ordered In0.25Ga0.5Al0.25As (space group Pmm2, #25), point defect Fe_Ga (site 1 of 2), 1 in 8 / r2SCAN+rVV10 / substitution energy 1.6 eV
sillimanite (Al2SiO5), point defect As_O (next to 1 Si), 1 in 20 / EV93 / total spin magnetic moment of the cell 0.998 μB / maximum local spin moment 0.366 μB
NbV4In (space group F-43m, #216), neutral point defect Va_Nb, 24-atom cell, from the pure elements / GGA-PBEsol / formation energy E_f 3.3 eV
ordered Mg0.25Cd0.25Zn0.5S (space group P3m1, #156) / GGA-PBEsol / static εr 9